Simulation summary

| Crystal | Space group | Method | Remark | E_f [eV/atom] |
|---|---|---|---|---|
| CuK₄O₂RbTe | P4/mmm | r2SCAN+D4 | - | -1.2 |
| AgCuAl2O4 | P-6m2 | vdW-DF-cx | doubtful: it includes the strain energy of another functional's geometry | -2.2 |
| AlGaSSe₂TeZn | P1 | optB88-vdW | - | -0.8 |
| As₄Ga₂InSb | Pmm2 | r2SCAN+SOC | doubtful: it includes the strain energy of another functional's geometry | -0.1 |
| AlCu₂InSSe₃ | P1 | HSE06 | - | -0.7 |
| HfZn₂Zr₃ | P4mm | mBEEF | - | -0.2 |
| GeLi₂PbSeTe₃ | Cm | HSE06 | - | -0.6 |
| B₄NP₃ | P3m1 | vdW-DF3-opt2 | - | -0.3 |
| AsCa₂Rh₃ | R3̄m | TM | - | -0.6 |
| Al₃GaSc₄ | Cm | PET-OMat-S (machine-learned potential) | - | -0.5 |
| AgRbTe | P6̄m2 | PET-OMAD-S (machine-learned potential) | - | -0.6 |
| Ir₅V | Cmmm | LDA | doubtful: it includes the strain energy of another functional's geometry | -0.3 |
| AsCuOPd | P4/nmm | r2SCAN | - | -0.3 |
| NbRu₄TaTi₂ | P4/mmm | MACE-MPA-0 (machine-learned potential) | - | -0.5 |
| Hf₄PdPt | P4/mmm | rMS-RPBEl | - | -0.7 |
| BaCF | C2/m | PET-MAD-S 1.6 (machine-learned potential) | - | -2.2 |
| Al₃As₃GaP | Cm | PET-OMat-S (machine-learned potential) | - | -0.5 |
| K₂O₆RuTi | Fm3̄m | SevenNet-0 (machine-learned potential) | - | -1.8 |
| CuNiPdSi | I4̄m2 | r2SCAN | - | -0.3 |
| Al₂GaP₂Sb | I4̄m2 | r2SCAN | - | -0.4 |
| TaWRu3Co3 | P4mm | HSE06 | - | 0.1 |
| YSc2AlN4 | Pmmm | LDA | doubtful: it includes the strain energy of another functional's geometry | -2.0 |
| AsSc₂Se | P4/mmm | LDA | - | -1.7 |
| BaS₂Sc₂Se₂ | Cccm | MS2 | doubtful: it includes the strain energy of another functional's geometry | -1.9 |